DFT results

PdFe6 (C2/m) by EAM (force field) → volume 12 Å³ per atom
NbPd, (101) film, about 9 Å thick ({111} on the underlying cubic axes), with Ta for the outermost Nb by WC → work function 4.9 eV
(010) MgSnPAs surface (Cc), thickness t = 4.2 Å by HSE06 hybrid DFT → theoretical band gap 2.1 eV
ScAgZn2 (Fm-3m), neutral Ag vacancy (VAg), simulation box of 32 atoms by DFT-LDA → density of states within about 0.4 eV of the Fermi level 0.458 states/eV per atom
In7GaP4As4 (Pmm2) by r2SCAN meta-GGA → theoretical widest gap near the Fermi level 0.584 eV, theoretical gap between filled and empty levels 0.584 eV
(110) rock-salt strontium sulfide surface (Fm-3m), thickness t = 4.2 Å by rVV10 (remark: doubtful: it includes the strain energy of another functional's geometry) → surface energy 0.9 J/m²
Cu2ZnGeSTe3 (Cm) by HSE12s → density of states within about 0.4 eV of the Fermi level 0.017 states/eV per atom
NiTiO3 (R3c) by HSE06 hybrid DFT (remark: not the ground state) → theoretical widest gap near the Fermi level 3.863 eV, theoretical gap between filled and empty levels 3.863 eV, largest spin moment on one atom 1.731 μB; vs experiment: NiTiO3 (trigonal, R-3): ordered moment = 2.2 μB (for Ni, 4.2 K)
LiSc2NbN4 (Fmm2), C substituting for N (next to 1 Li, 1 Nb and 4 Sc), 1 in 16 by HSE06 hybrid DFT → theoretical gap between filled and empty levels 0.000 eV
Ba2AgCu (R3m), (11-20) surface, 9.2 Å film by r2SCAN meta-GGA → density of states within about 0.2 eV of the Fermi level 0.709 states/eV per atom
Ba4SbBr5 (C2/m) by HSE06 hybrid DFT → lattice constant a 19.89 Å, lattice constant b 4.993 Å, lattice constant c 8.551 Å, density 4.329 g/cm³, mean distance to the nearest neighbour 3.279 Å, β of the conventional cell 104.8 °
Sn2NiF6 (P-3), sheet, 2 layers by HISS → electron effective mass 1.04 electron masses
Ru2GaB (C2/c), Pt substituting for Ru, 1 in 12 by r2SCAN meta-GGA → substitution energy 0.3 eV
In5Ga2P7 (P1), Sn substituting for In (site 3 of 5), 1 in 10 by HSE06 hybrid DFT (remark: doubtful: it includes the strain energy of another functional's geometry) → substitution energy 1.6 eV
CaMgY2 (P4mm), W substituting for Ca, 1 in 8 by SG4 → substitution energy 3.0 eV
(110) TaIr surface (P4/mmm), thickness t = 10.1 Å by mBEEF (remark: doubtful: it includes the strain energy of another functional's geometry) → surface energy 3.2 J/m²
Sc3Ni3LiZn2Al3 (Imm2) by optB88-vdW → density of states within about 0.4 eV of the Fermi level 0.526 states/eV per atom
SnSi4 (I-4m2) by MS-PBEl → theoretical widest gap near the Fermi level 0.390 eV, theoretical gap between filled and empty levels 0.390 eV
Hg4AgPd4 (I4/mmm) by MACE-MPA-0 (machine-learned potential) → shear modulus (Hill average) 23.85 GPa, Young's modulus (Hill average) 65.74 GPa, elastic constant C11 116.4 GPa, elastic constant C12 69.61 GPa, elastic constant C13 79.59 GPa, elastic constant C33 119.3 GPa
CsAuS (Cmcm), P incorporated on the S sublattice (PS), 1-in-8 replacement by TASK → theoretical gap between filled and empty levels 0.966 eV
(100) Pd2Al surface (Pnma), thickness t = 8.1 Å by HISS+SOC → work function 4.3 eV
HfAgZn (P4/nmm) by r2SCAN meta-GGA → volume 18 Å³ per atom
V2CS (R-3m) by DFT-LDA → density of states within about 0.4 eV of the Fermi level 0.708 states/eV per atom
Ba3Mn2CoO9 (R3m), neutral Ba vacancy (VBa) (site 1 of 3), simulation box of 30 atoms by GAM → density of states within about 0.4 eV of the Fermi level 0.472 states/eV per atom, spin polarisation near the Fermi level -57.04 %, net spin moment of the cell 3.977 μB, largest spin moment on one atom 2.874 μB